Simulation summary

With r2SCAN, we obtain for monoclinic TlSrO₂Br (P2₁/m) a calculated minimum direct band gap of 2.657 eV.